Calculated properties

DFT (PBEsol) predicts that Ba2Rh2Si3Ge3 (#5) (under uniaxial strain of -0.75% in the [001] direction) has an average volume per atom of 19.7 A^3/atom.
SevenNet-0 (machine-learned potential) gives Ba2MgSi (#38) an average volume per atom of 37.6 A^3/atom.
DFT (r2SCAN) gives Mo3In (P4/mmm) an average volume per atom of 17.0 A^3/atom.
DFT (LDA) predicts that ordered Sn0.5Ge0.5 (#12) has an average volume per atom of 27.1 A^3/atom.